Q: What does PBEsol give for orthorhombic CuIr6Ti5 [Immm, No. 71]?
A: The mean atomic volume is 14.3 Å3/atom.

Q: What does MACE-MPA-0 (machine-learned potential) give for rhombohedral Ni2Co3Pd2 [R3m, No. 160] (under biaxial strain of -3% in the (11-20) plane)?
A: The mean atomic volume is 12.1 Å3/atom.

Task: estimate the PBEsol+SOC result for tetragonal FeSiAl [I4mm, No. 107].
Answer: density of states N(E) averaged over approximately E_F ± 0.2 eV 0.393 states/eV per atom, maximum local spin moment 0.996 μB and maximum absolute site-resolved orbital moment m_orb 0.015 μB

Task: estimate the DSH result for monoclinic RuO4 [C2/c, No. 15] (under 1 GPa).
Answer: theoretical VBM–CBM gap 5.36 eV

Q: What does optB86b-vdW give for tetragonal MoNb7 [I4/mmm, No. 139]?
A: The mean atomic volume is 17.6 Å3/atom.

Task: estimate the PBEsol result for monoclinic Ag2InYBa2S2Se4 [C2/m, No. 12] (-0.75% uniaxial deformation along [100]).
Answer: hole effective mass m_h* harmonically averaged over directions 0.429 m_e, strain energy per atom 0.237 meV per atom and stress along the uniaxial loading direction (positive for tension) -0.410 GPa

Task: estimate the HSE06 result for tetragonal Zn2NaCsP2 [P4mm, No. 99].
Answer: mean atomic volume 24.7 Å3/atom

Q: What does QSGW give for trigonal ZrSrTeO6 [P312, No. 149]?
A: The theoretical VBM–CBM gap is 6.36 eV.

Task: estimate the LC-ωPBE result for trigonal Mg5HgSe4Te2 [P3m1, No. 156].
Answer: mean atomic volume 28.1 Å3/atom

Q: What does LDA give for Fr2AsOF5 [I4mm] (-2.4% uniaxial strain along [110], other dimensions held)?
A: The conduction-band effective mass is 0.64 m_e.

Task: estimate the rVV10 result for rhombohedral CuGaInO4 [R3m, No. 160].
Answer: density of states N(E) averaged over approximately E_F ± 0.2 eV 0.334 states/eV per atom, near-E_F spin polarization -94.73 % and maximum local spin moment 0.626 μB

Task: estimate the LDA result for tetragonal CuPt5P [P4/mmm, No. 123] (-2.4% uniaxial deformation along [100]).
Answer: theoretical VBM–CBM gap 0.00 eV

Task: estimate the r2SCAN result for Pb7STe6 [R-3m] (at 2 GPa).
Answer: theoretical VBM–CBM gap 0.85 eV

Q: What does TASK give for orthorhombic PtNi [Amm2, No. 38]?
A: The reflectance (589 nm) is 69.18 %, the n at 589 nm is 2.495, the imaginary refractive index (589 nm) is 4.491, the n at 193 nm is 1.238 and the imaginary refractive index (193 nm) is 1.661.

Q: What does r2SCAN+D3(BJ) give for monoclinic C5FeO5 [C2/c, No. 15] (under 4.5 GPa)?
A: The theoretical VBM–CBM gap is 3.69 eV.

Q: What does PBEsol give for monoclinic Mo2NiSi2 [C2/m, No. 12] (+1% uniaxial deformation along [001])?
A: The density of states N(E) averaged over approximately E_F ± 0.2 eV is 0.532 states/eV per atom, the strain energy per atom is 0.315 meV per atom and the stress along the uniaxial loading direction (positive for tension) is 1.319 GPa.

Task: estimate the r2SCAN+D3(BJ) result for C14H12Cl6Si2 [P-1] (remark: doubtful: the cell isn't fully relaxed).
Answer: theoretical VBM–CBM gap 4.42 eV

Q: What does r2SCAN-L give for tetragonal ordered Hg0.2Cd0.8Se [I-4, No. 82]?
A: The enthalpy of formation is -0.60 eV/atom.

Task: estimate the MS2 result for tetragonal Pd2Ti [I4/mmm, No. 139] (+1.5% uniaxial deformation along [100]).
Answer: density of states N(E) averaged over approximately E_F ± 0.2 eV 0.622 states/eV per atom and avg. Fermi velocity v_F 3.582 10⁵ m/s

Q: What does LDA give for cubic SnTe2 [Pa-3, No. 205] (initial structure: pyrite)?
A: The theoretical VBM–CBM gap is 0.00 eV.

Q: What does rVV10 give for trigonal ZnHg2Te3 [P-3m1, No. 164] (remark: doubtful)?
A: The density of states N(E) averaged over approximately E_F ± 0.2 eV is 0.529 states/eV per atom.

Q: What does r2SCAN give for tetragonal Pd2CaSiP [I4mm, No. 107] (+0.5% uniaxial deformation along [100])?
A: The density of states N(E) averaged over approximately E_F ± 0.2 eV is 0.413 states/eV per atom, the strain energy per atom is 0.162 meV per atom and the stress along the uniaxial loading direction (positive for tension) is 0.683 GPa.

Q: What does PBEsol give for orthorhombic WSiO4 [Pmmm, No. 47] (Pmm2 ordered phase, 50% dissimilar pairs)?
A: The density of states N(E) averaged over approximately E_F ± 0.4 eV is 0.365 states/eV per atom.

Q: What does HSE12s+SOC give for orthorhombic Ga5PAs3Sb [Imm2, No. 44]?
A: The theoretical VBM–CBM gap is 0.99 eV.